DFT results

Ba6PdAg2Au (space group P21/c) / DFT-r2SCAN / zz component of the Pd electric-field-gradient tensor in its principal axis system: -1.72 ×10²¹ V/m² / η of the EFG at Pd: 0.79 / magnitude of e²qQ/h at the Pd site: 27.4 MHz / highest Pd NQR frequency: 7.50 MHz / zz component of the Ag electric-field-gradient tensor in its principal axis system: -3.41 ×10²¹ V/m² / η of the EFG at Ag: 0.91
Nb4W2Ga3C3 (space group C2/c) / DFT-r2SCAN / zz component of the W electric-field-gradient tensor in its principal axis system: 1.80 ×10²¹ V/m² / η of the EFG at W: 0.25